[rev-vdW-DF2] Sn4PbSeTe4 (100) (space group I4/mmm, tetragonal), t_film = 6.6 Å (remark: doubtful: it includes the strain energy of another functional's geometry): surface energy = 0.6 J/m2
[mBEEF] MnCaAsH (100) (space group P4/nmm, tetragonal), t_film = 5.7 Å (remark: doubtful: it includes the strain energy of another functional's geometry): surface energy = 0.9 J/m2
[DFT-PBEsol] Ga3PdRh2Sc3 (10-10) (space group P-62m, hexagonal), t_film = 12.4 Å: surface energy = 1.9 J/m2
[DFT (LDA)] RbGaPH (space group P3m1), (11-20) surface, 7.9 Å film (remark: doubtful: it includes the strain energy of another functional's geometry): surface energy = 0.6 J/m2
[DFT-HSE06] AlB3P2As2 (11-20) (space group P3m1, trigonal), t_film = 6.7 Å (remark: doubtful: it includes the strain energy of another functional's geometry): surface energy = 0.6 J/m2
[DFT-r2SCAN] AlGaPdLa (11-20) (space group R3m, rhombohedral), t_film = 4.2 Å: surface energy = 1.3 J/m2
[DFT-PBEsol] PdRh3 (100) (space group I4/mmm, tetragonal), t_film = 3.8 Å: surface energy = 2.5 J/m2
[DFT-r2SCAN] FeAs4 (001) (space group C2/m, monoclinic), t_film = 13.9 Å (remark: doubtful: it includes the strain energy of another functional's geometry): surface energy = 1.4 J/m2
[DFT-r2SCAN] CdPb4S5 (001) (space group I4/m, tetragonal), t_film = 11.7 Å: surface energy = 0.2 J/m2
[MACE-MPA-0 (machine-learned potential)] Al2AgNi (110) (space group P4/mmm, tetragonal), t_film = 10.2 Å: surface energy = 1.1 J/m2
[DFT-PBEsol] TlFr4Br5 (110) (space group I4, tetragonal), t_film = 16.0 Å: surface energy = 0.1 J/m2
[DFT-r2SCAN] Zn3CdSe2Te2 (11-20) (space group P3m1, trigonal), t_film = 6.3 Å: surface energy = 0.2 J/m2
[BEEF-vdW] AuMgSr (010) (space group Pnma, orthorhombic), t_film = 8.9 Å (remark: doubtful: it includes the strain energy of another functional's geometry): surface energy = 0.7 J/m2
[DFT (LDA)] Sc3ZnGa3Ge2 (space group P-62m), (10-10) surface, 5.9 Å film (remark: doubtful: it includes the strain energy of another functional's geometry): surface energy = 1.2 J/m2
[DFT-HSE06] Cd4MgS3Se2 (11-20) (space group R3m, rhombohedral), t_film = 6.3 Å: surface energy = 0.4 J/m2
[DFT-r2SCAN] AgScLa2 (110) (space group P4mm, tetragonal), t_film = 15.1 Å: surface energy = 0.8 J/m2
[SOGGA] Pb2SeTe (11-20) (space group R3m, rhombohedral), t_film = 8.7 Å: surface energy = 0.3 J/m2
[DFT-HSE06] Rb2P2MnS6 (010) (space group P21/c, monoclinic), t_film = 18.3 Å: surface energy = 0.1 J/m2
[SG4] PdMg5 (101) (space group P4/mmm, tetragonal), t_film = 12.4 Å (remark: doubtful: it includes the strain energy of another functional's geometry): surface energy = 1.0 J/m2
[DFT-r2SCAN] B4CO4 (110) (space group I-4, tetragonal), t_film = 12.1 Å: surface energy = 1.2 J/m2
[MACE-MPA-0 (machine-learned potential)] LaHfAu2Ga2 (space group P-6m2), (11-20) surface, 8.9 Å film: surface energy = 1.2 J/m2
[SevenNet-l3i5 (machine-learned potential)] LiUN2 (space group I41/amd), (001) surface, 11.0 Å film: surface energy = 0.6 J/m2
[MACE-MPA-0 (machine-learned potential)] Ru3W (100) (space group I4/mmm, tetragonal), t_film = 3.8 Å: surface energy = 2.8 J/m2
[DFT-PBEsol] InCaSrN (001) (space group Cmcm, orthorhombic), t_film = 4.9 Å: surface energy = 0.6 J/m2